formula	space group	system	theory	remark	result
As2Ga4NP	#38	neutral arsenic monovacancy (VAs), supercell size: 32 atoms, reference: pure elements	mBEEF	doubtful: it includes the strain energy of another functional's geometry	defect formation enthalpy ΔH_f 2.2 eV
Co2CuAl4	I4/mmm	-	PBEsol	-	average DOS within approximately ±0.2 eV of the Fermi level 0.852 states/eV per atom; Voigt–Reuss–Hill shear modulus 57.76 GPa; VRH-averaged elastic modulus E 148.8 GPa; second-order elastic constant C11 184.6 GPa; second-order elastic constant C12 81.63 GPa; second-order elastic constant C13 90.75 GPa
Ag5Cu2	#139	-	EAM (force field)	-	cell volume per atom 16 Å³ per atom
CdAlSbSe	R3m	-	DD-RSH-CAM	-	theoretical max. energy gap near E_F 1.379 eV; theoretical HOMO-LUMO energy gap ΔE_HL 1.379 eV